Compound & Space group & System & Method & Remark & Result \\
\hline
SrRhAs & P6_3/mmc, hexagonal & (11-20)-oriented surface, d_slab = 8.3 Å & DFT (r2SCAN) & - & calculated energy gap 0.00 eV \\
Ca3La2 & R-3m, rhombohedral & (11-20)-oriented surface, d_slab = 3.7 Å & hybrid DFT (HSE06) & - & work function φ 2.91 eV \\
Sr2MnO3F & P4/nmm, tetragonal & (100)-oriented surface, d_slab = 9.5 Å & DFT-PBEsol & not the ground state & work function φ 2.50 eV \\
Ca6Sn2NS & Fm-3m, cubic & In at the Sn position (InSn), 1 of 8 replaced & DFT (r2SCAN) & - & unit cell dimension a 10.19 angstrom; ⟨d⟩ from the doped site to its 12 NNs 3.674 angstrom; change in average atomic volume 0.394 % \\
BaGa3 & P6_3/mmc, hexagonal & (10-11)-oriented surface, d_slab = 3.6 Å & hybrid DFT (HSE06) & - & calculated Eg^dir 0.488 eV \\
CsVF3 & Pm-3m, cubic & neutral F self-interstitial (F_{i}), 30-atom supercell & DFT-PBEsol & doubtful & total spin moment ms of the cell 0.002 μB; max. atomic spin moment ms 2.361 μB \\
MoFePtNi & - & slab cut parallel to the (100) plane, around 7 Å in thickness & DFT-PBEsol & - & calculated energy gap 0.00 eV \\
FePtCu2 & I-4m2, tetragonal & - & hybrid DFT (HSE06) & - & magnetization M 0.93 μB/atom \\
Ba2Pd6GaAs & R-3m, rhombohedral & - & vdW-DF3-opt2 & doubtful: it includes the strain energy of another functional's geometry & E_f -0.63 eV per atom \\
LaAgCuGe2 & I-4m2, tetragonal & - & DFT-PBEsol & - & mean density of states in a window of roughly ±0.4 eV centred on EF 0.275 states/eV per atom \\
PdCu4Zn5 & P4/mmm, tetragonal & (110)-oriented surface, d_slab = 4.2 Å & hybrid DFT (HSE06) & doubtful: it includes the strain energy of another functional's geometry & E_surf 1.13 J/m2 \\
AuAgSn4 & C2/m, monoclinic & - & MS-PBEl & - & mean density of states in a window of roughly ±0.4 eV centred on EF 0.423 states/eV per atom \\